Calculated properties

r2SCAN molecular dynamics gives the recoil ejection of SiBr from the surface of Br-terminated Si(100)-(2×1) (one Br per dimer atom) (single trajectory, recoil energy 17.36 eV, whole SiBr group kicked along the outward surface normal, 3 Si–Si bonds to the surface, group's Si atom 2.10 Å below the topmost atom, 1.18 nm² cell, 0 K) a PE gain (t = 9.39 fs) of 0.92 eV, a PE gain (t = 19.23 fs) of 2.71 eV, a PE gain (t = 29.38 fs) of 4.45 eV, a PE gain (t = 39.95 fs) of 5.47 eV, a PE gain (t = 52.88 fs) of 6.47 eV and a PE gain (t = 64.61 fs) of 7.41 eV.
r2SCAN molecular dynamics predicts that the recoil ejection of Si(CH3) from the surface of Si-CH<sub>3</sub>-capped amorphous SiO<sub>2</sub> with 4.1 groups per nm² (individual trajectory after a 30.63 eV surface-normal kick toward the vacuum on Si(CH<sub>3</sub>) as a whole, linked to the slab by 3 Si–O bonds, its Si located 2.25 Å below the uppermost atom, 1.45 nm² cell at 0 K) (remark: a learned potential made the glass) has a PE gain (t = 42.14 fs) of 16.09 eV.
r2SCAN molecular dynamics predicts that the recoil ejection of AlCl from the surface of pristine Al(100) after an uptake of 6.3 Cl atoms nm⁻² (kick along the outward normal to the group fragment of 1 Al and 1 Cl as a whole with ligands that it shared with its neighbours, which has 7 Al-Al and 1 Cl-Al bonds to the surface and whose Al lies 5.03 Å below the highest atom, 1.27 nm² cell at 0 K, one trajectory after a recoil of 4.885 eV) has a PE gain (t = 14.59 fs) of 0.39 eV, a PE gain (t = 26.99 fs) of 0.99 eV, a PE gain (t = 43.02 fs) of 1.76 eV, a PE gain (t = 63.32 fs) of 2.45 eV, a PE gain (t = 86.59 fs) of 3.10 eV and a PE gain (t = 109.96 fs) of 3.38 eV.
r2SCAN molecular dynamics gives one impact of a neutral 5 eV H atom on bare a-Al<sub>2</sub>O<sub>3</sub> (incidence ⊥ surface, O 0.79 Å off the incident axis at depth 0.6 Å, Al 0.88 Å off it at depth 1.2 Å, slab T = 0 K, depth from the top host atom (+ below, − above)) (remark: one trajectory, not a mean; a learned potential made the glass) a PE gain (t = 12.9 fs) of 0.57 eV, a PE gain (t = 15.3 fs) of 0.66 eV, a PE gain (t = 17.7 fs) of 0.84 eV, a PE gain (t = 20 fs) of 0.92 eV, a PE gain (t = 22.3 fs) of 0.88 eV and a PE gain (t = 65.2 fs) of 0.49 eV.
r2SCAN molecular dynamics gives one impact of a neutral 75 eV Ar atom on fluorinated monoclinic HfO<sub>2</sub>(-111) with 18.3 × 10¹⁴ F atoms/cm² (vertical incidence, aimed 0.1 Å from the highest Hf, line passing 0.54 Å from an F at z = +1.8 Å and 0.10 Å from an Hf at z = 0 (z up from the top), slab 0 K, depth below the host's top atom, negative above) (remark: one trajectory, not a mean) a PE gain (t = 0.7 fs) of 0.00 eV, a PE gain (t = 4.1 fs) of 0.14 eV, a PE gain (t = 7.5 fs) of 1.99 eV, a PE gain (t = 11.1 fs) of 12.95 eV, a PE gain (t = 13.5 fs) of 22.40 eV and a PE gain (t = 15.3 fs) of 22.92 eV.
r2SCAN molecular dynamics gives one impact of a neutral 5 eV Cl atom on WS<sub>2</sub> in the monolayer limit (at normal incidence, trajectory 0.49 Å from the outermost S and 1.42 Å from W lying 1.6 Å below the top, 0 K substrate, depths referenced to the uppermost host atom, positive downward, negative above it) (remark: one trajectory, not a mean) a PE gain (t = 95.9 fs) of 1.37 eV, a PE gain (t = 115 fs) of 2.10 eV, a PE gain (t = 135.1 fs) of 2.17 eV, a PE gain (t = 177 fs) of 1.86 eV and a PE gain (t = 387.5 fs) of 2.17 eV.
r2SCAN molecular dynamics gives the recoil ejection of N from the surface of pristine Cu(110) after an uptake of 5.6 N atoms nm⁻² (outermost surface N, 4-fold coordinated to Cu, one run after a 5.747 eV kick straight out along the normal, lateral cell area 0.72 nm², 0 K) a PE gain (t = 6.21 fs) of 0.91 eV, a PE gain (t = 13.36 fs) of 2.49 eV, a PE gain (t = 21 fs) of 3.77 eV, a PE gain (t = 34.05 fs) of 4.50 eV, a PE gain (t = 50.71 fs) of 4.95 eV and a PE gain (t = 73.17 fs) of 5.39 eV.
r2SCAN molecular dynamics gives the recoil ejection of Mg from the surface of bare MgO(100) (kick 25° from the outward normal at a random open azimuth to the Mg atom, which has 5 Mg-O bonds to the surface and lies 0.04 Å below the highest atom, 1.41 nm² cell at 0 K, one trajectory after a recoil of 16.2 eV) a PE gain (t = 49.93 fs) of 11.08 eV, a PE gain (t = 64.07 fs) of 12.01 eV, a PE gain (t = 80.22 fs) of 12.92 eV and a PE gain (t = 102.54 fs) of 12.93 eV.
r2SCAN molecular dynamics predicts that the recoil ejection of W from the surface of adsorbate-free W(100) (initial kinetic energy 13.4 eV on the highest W atom (W-W bonds to the surface: 9), velocity 25° from the outward normal at a random open azimuth, 0.80 nm² cell, 0 K, one trajectory) has a PE gain (t = 17.44 fs) of 1.25 eV, a PE gain (t = 32.99 fs) of 2.66 eV, a PE gain (t = 49.53 fs) of 3.70 eV, a PE gain (t = 70 fs) of 4.64 eV, a PE gain (t = 94.9 fs) of 5.55 eV and a PE gain (t = 121.36 fs) of 6.40 eV.
r2SCAN molecular dynamics gives one impact of a neutral 35 eV Ar atom on Si0.5Ge0.5(100)-(2×1), with one Cl on each dimer atom (incident along the normal, aimed at a point 0.1 Å from the highest Si atom, on a line that passes 0.64 Å from Cl 1.9 Å above the top and 0.10 Å from Si at the top, slab at 0 K, depths below the host's highest atom, negative above it) (remark: one trajectory, not a mean) a PE gain (t = 35 fs) of 2.85 eV, a PE gain (t = 45.8 fs) of 6.41 eV, a PE gain (t = 113.7 fs) of 17.90 eV, a PE gain (t = 233.3 fs) of 17.72 eV, a PE gain (t = 329.3 fs) of 15.87 eV and a PE gain (t = 395.3 fs) of 13.85 eV.